Calculated properties

Task: estimate the r2SCAN+rVV10 shifted to the HSE06 gap result for Pb2 Rb3 Se6 U1 [C2/m].
Answer: refractive index at 589 nm (perpendicular to the ab plane) 2.54, refractive index at 589 nm (at 22° from b) 3.08 and refractive index at 589 nm (at 22° from a) 3.09

Task: estimate the r2SCAN+rVV10 shifted to the HSE06 gap result for C<sub>18</sub>H<sub>10</sub>N<sub>2</sub>S<sub>2</sub> [Pmn2<sub>1</sub>].
Answer: refractive index at 589 nm (along a) 2.33, refractive index at 589 nm (along b) 2.29 and refractive index at 589 nm (along c) 1.80

Q: What does r2SCAN shifted to the HSE06 gap give for O12 S3 Sb2 [R-3]?
A: The refractive index at 589 nm (across c) is 1.77 and the refractive index at 589 nm (along c) is 1.69.

Task: estimate the r2SCAN+rVV10 shifted to the HSE06 gap result for Ba6RhN2Br3 [C2/m].
Answer: refractive index at 589 nm (nearly perpendicular to the ab plane) 2.91, refractive index at 589 nm (along b) 3.46 and refractive index at 589 nm (at 10° from a) 3.50

Q: What does r2SCAN+rVV10 shifted to the HSE06 gap give for C<sub>8</sub>H<sub>14</sub>O<sub>12</sub>Sr<sub>2</sub> [P2<sub>1</sub>/c]?
A: The refractive index at 589 nm (at 59° from a) is 1.57, the refractive index at 589 nm (along b) is 1.58 and the refractive index at 589 nm (at 21° from c) is 1.66.

Task: estimate the r2SCAN+U shifted to the HSE06 gap result for Co2O(CO3)2 [C2].
Answer: refractive index at 589 nm (at 6° from a) 1.71, refractive index at 589 nm (along b) 1.74 and refractive index at 589 nm (nearly perpendicular to the ab plane) 1.92

Task: estimate the r2SCAN+rVV10 shifted to the HSE06 gap result for Ga1 I4 Na1 Tl2 [P2/m].
Answer: refractive index at 589 nm (along b) 2.58, refractive index at 589 nm (at 8° from a) 2.59 and refractive index at 589 nm (nearly perpendicular to the ab plane) 2.63

Task: estimate the r2SCAN+rVV10 shifted to the HSE06 gap result for C<sub>17</sub>H<sub>13</sub>BrO<sub>2</sub>Se [P-1].
Answer: refractive index at 589 nm (at 33° from a) 1.80, refractive index at 589 nm (at 29° from b) 1.96 and refractive index at 589 nm (at 4° from c) 2.12

Q: What does r2SCAN shifted to the HSE06 gap + SOC give for Bi1 Fr1 Pb1 [Imm2]?
A: The refractive index at 589 nm (along a) is 3.37, the refractive index at 589 nm (along b) is 3.34 and the refractive index at 589 nm (along c) is 3.47.

Task: estimate the r2SCAN shifted to the HSE06 gap result for Cs1 O3 Rb1 Si1 [C2/m].
Answer: refractive index at 589 nm (along b) 1.62, refractive index at 589 nm (perpendicular to the ab plane) 1.63 and refractive index at 589 nm (along a) 1.64

Q: What does r2SCAN+rVV10 shifted to the HSE06 gap give for Cl2 I1 Lu1 [C2/m]?
A: The refractive index at 589 nm (at 38° from c) is 1.87, the refractive index at 589 nm (at 49° from a) is 1.96 and the refractive index at 589 nm (along b) is 1.98.

Task: estimate the r2SCAN+rVV10 shifted to the HSE06 gap result for C5H11NO [Fdd2].
Answer: refractive index at 589 nm (along a) 1.59, refractive index at 589 nm (along b) 1.60 and refractive index at 589 nm (along c) 1.59

Task: estimate the r2SCAN shifted to the HSE06 gap result for Np1 O6 Rh1 Y1 [P-31c].
Answer: refractive index at 589 nm (across c) 2.63 and refractive index at 589 nm (along c) 2.26

Task: estimate the r2SCAN shifted to the HSE06 gap result for Ag(BF4)Cl [P4/nmm].
Answer: refractive index at 589 nm (across c) 1.54 and refractive index at 589 nm (along c) 0.57

Task: estimate the r2SCAN+rVV10 shifted to the HSE06 gap result for Ag3 As2 Cs3 [R-3m].
Answer: refractive index at 589 nm (across c) 3.29 and refractive index at 589 nm (along c) 3.21

Q: What does r2SCAN shifted to the HSE06 gap + SOC give for In1 Rh3 S2 Sn1 [R-3m]?
A: The refractive index at 589 nm (across c) is 2.91 and the refractive index at 589 nm (along c) is 3.30.

Q: What does r2SCAN shifted to the HSE06 gap give for Ca1 P2 Zn2 [P-3m1]?
A: The refractive index at 589 nm (across c) is 3.37 and the refractive index at 589 nm (along c) is 3.39.

Q: What does r2SCAN+U shifted to the HSE06 gap give for Mn1 O6 Pd1 Te1 [P-31c]?
A: The refractive index at 589 nm (across c) is 2.89 and the refractive index at 589 nm (along c) is 2.58.

Q: What does r2SCAN+U shifted to the HSE06 gap give for H2 Mn3 O16 P4 Sr2 [P2<sub>1</sub>/c]?
A: The refractive index at 589 nm (at 4° from a) is 1.66, the refractive index at 589 nm (along b) is 1.67 and the refractive index at 589 nm (nearly perpendicular to the ab plane) is 1.68.

Q: What does r2SCAN shifted to the HSE06 gap + SOC give for SrBi6O4(PO4)4 [P-1]?
A: The refractive index at 589 nm (at 28° from b) is 2.07, the refractive index at 589 nm (at 59° from c) is 2.12 and the refractive index at 589 nm (at 38° from c) is 2.13.

Task: estimate the r2SCAN shifted to the HSE06 gap + SOC result for galenobismutite (PbBi<sub>2</sub>S<sub>4</sub>).
Answer: refractive index at 589 nm (along a) 4.46, refractive index at 589 nm (along b) 4.79 and refractive index at 589 nm (along c) 4.85

Q: What does r2SCAN+rVV10 shifted to the HSE06 gap give for Ag2 Br6 Pt1 [R-3]?
A: The refractive index at 589 nm (across c) is 3.14 and the refractive index at 589 nm (along c) is 2.96.

Q: What does r2SCAN shifted to the HSE06 gap give for O4 Pr4 Se3 [Amm2]?
A: The refractive index at 589 nm (along a) is 4.25, the refractive index at 589 nm (along b) is 2.40 and the refractive index at 589 nm (along c) is 2.29.

Q: What does r2SCAN shifted to the HSE06 gap give for RbLuMo2O8 [P-3m1]?
A: The refractive index at 589 nm (across c) is 1.82 and the refractive index at 589 nm (along c) is 1.86.